Computed values

Task: estimate the full matrix elements in PBEsol, on HSE06's bands result for spinel magnesium thioindate.
Answer: hole mobility from full matrix elements 4 cm²/(V s)

Q: What does full matrix elements in PBEsol, on HSE06's bands give for RbNaTa2O6 [P4/mmm]?
A: The hole mobility from full matrix elements is 5.3 cm²/(V s).

Q: What does full matrix elements in PBEsol, on HSE06's bands give for ordered CuIn₀.₅Al₀.₅S₂ [I4̄]?
A: The hole mobility from full matrix elements is 25 cm²/(V s).

Task: estimate the full matrix elements in PBEsol, on HSE06's bands result for Al₂Te₃ (aluminium telluride) [Cc] (carriers: holes).
Answer: hole mobility from full matrix elements 100 cm²/(V s)